DFT results

Compound  Symmetry  Method  Magnetic moment [Bohr magnetons per atom]
antimony(III) oxyfluoride (SbOF)  #9  PBE  0.00